r2SCAN gives hexagonal Cr1 O8 Pt3 in P6₃mc a shear elastic modulus of 69.9 GPa, a modulus of elasticity in tension of 181 GPa, a Poisson's ratio of 0.29, a density of 9.20 g/cm^3, a bulk modulus (K) of 136 GPa and an AU of 0.37.